DFT results

| formula | symmetry | method | result |
|---|---|---|---|
| intermetallic Li4MgPt2Al | #115 | r²SCAN | R at λ = 450 nm 59 %; R at λ = 550 nm 77 %; R at λ = 633 nm 78 %; R at λ = 650 nm 78 % |
| yttrium nickel aluminum silicide (Y2NiAlSi) | #44 | r²SCAN | DOS at the Fermi level 0.57 per eV per atom |
| sodium magnesium indium chloride (Na3MgIn3Cl8) | #166 | r2SCAN+rVV10 shifted to the HSE06 gap | n⊥c (λ = 589 nm) 1.97; RI at 589 nm (along c) 1.98 |
| yttrium scandium zirconium arsenide (YSc2ZrAs4) | #10 | r²SCAN | R at λ = 450 nm 41 %; R at λ = 550 nm 41 %; R at λ = 633 nm 38 %; R at λ = 650 nm 37 % |
| intermetallic Sc12Ni5In | #71 | r²SCAN | Ni–Ni nearest-neighbor distance 2.33 Å; shortest Sc–Ni distance 2.48 Å; shortest Sc–In distance 3.09 Å |
| titanium zinc antimonide (TiZnSb) | #129 | r²SCAN | magnetization 0.067 T; DOS spin polarization at EF -41 % |
| intermetallic Ba4In5 | #194 | r²SCAN | ΔEf -0.56 eV per atom |
| NbRh | P4/mmm | r²SCAN | second-order elastic constant C11 385 GPa; second-order elastic constant C12 134 GPa; second-order elastic constant C13 178 GPa; second-order elastic constant C33 391 GPa; second-order elastic constant C44 107 GPa; second-order elastic constant C66 27.7 GPa |
| radium copper oxide (Ra2CuO3) | #71 | r2SCAN+U | volume per atom 18.5 Å³/atom |
| ordered Sr1.25Ca0.75Si | #6 | r²SCAN | density-of-states mass of conduction electrons 0.36 m_0; NC (300 K) 5.4e+18 cm⁻³; gap to the next-higher conduction band 0.69 eV; mh* 0.94 m_0; effective hole mass for density of states calculations 2.4 m_0; hole effective density of states (Nv) at 300 K 9.3e+19 cm⁻³ |
| sodium magnesium plutonium sulfide (Na3MgPu2S6) | #12 | r²SCAN | magnetization M 0.75 Bohr magnetons per atom |
| intermetallic La2Ir3PtAl4 | #115 | r²SCAN | density of states at the Fermi level with spin-orbit coupling 0.53 per eV per atom; binding energy per atom relative to free atoms (SOC included) 5.63 eV per atom |
| O4ScY | #8 | GW (G₀W₀@r2SCAN) | calculated electronic band gap 6.19 eV |
| PdPt3Si2 | Pmc21 | r²SCAN | mean imaginary part of the interband dielectric function from 800 to 2500 nm 27 |
| C14H14N4 | #2 | r2SCAN+rVV10 | mean Bader atomic volume of carbon 9.6 Å³; mean Bader atomic volume of hydrogen 6.5 Å³; mean Bader atomic volume of nitrogen 15.8 Å³ |
| MgP4 | P21/c | r2SCAN shifted to the HSE06 gap | calculated excess of the optical onset over the energy gap 0.67 eV; photon energy at which the direct absorption coefficient reaches 10 μm⁻¹ 2.83 eV; α at 589 nm (direct transitions only) 2.2 per μm; theoretical maximum power conversion efficiency of a 0.5 μm thick solar cell from direct absorption 19.2 % |